## HZO (HfZrO4) [Cmmm, No. 65], sodium-on-hafnium substitution (Na_Hf)
hybrid DFT (HSE06) results
Na displacement from the ideal lattice site, charge state +1: 0.28 Å